Calculated properties

[PBE] indium gallium zinc oxide (InGaZnO4) in R3m, #160, antimony substituting for zinc, 1 in 4 (remark: doubtful): substitution energy E_sub = 2.50 eV
[PBE] Sc3In2GaN6 in C2 (remark: doubtful): directionally averaged hole effective mass (harmonic mean) = 0.816 m₀
[HSE06] rock-salt barium monotelluride in Fm-3m, #225, (110) slab, 19.7 Å film: calculated Eg (direct) = 1.978 eV
[r²SCAN] TaMo3Se8, neutral selenium monovacancy (site 2 of 4) in a sheet, 36-atom cell, from the pure elements: formation enthalpy = 3.04 eV
[BLYP] HfZrO4 in Pc, (010) surface, 5.0 Å film: IP = 7.08 eV
[LDA] 3R-tungsten(IV) sulfide, isolated sheet, 3 layers: calculated Eg (direct) = 1.731 eV; vs measured: bulk WS2 (3R, R3m): smallest direct gap = 2.06 eV (77 K, A exciton transition energy, exciton binding not added)
[PBEsol] VTiCN in R3m, #160, (11-20) slab, 4.4 Å film: E_vac − EF = 4.02 eV
[SevenNet-l3i5 (machine-learned potential)] TaNb2C3 in Immm: heat of formation = -0.57 eV/atom
[PBEsol] SnSi3CGe3 in Cm, #8, (010) slab, 7.7 Å film: surface formation energy = 1.15 J/m²
[r²SCAN+D3(BJ)] GaAlN2 in P4/mmm, neutral Ga vacancy, under +0.8% of biaxial strain in the (001) plane, 32-atom cell (remark: doubtful): total magnetization of the cell = 2.973 μ_B
[PBEsol] FeN in I-4m2, neutral B interstitial, under +2.4% of biaxial strain in the (001) plane, 32-atom cell: largest displacement of a host atom = 1.646 Å
[LDA] cristobalite-type germanium(IV) oxide in P4_12_12, #92, (001) slab, 9.0 Å film (remark: doubtful: it includes the strain energy of another functional's geometry): surface formation energy = 1.72 J/m²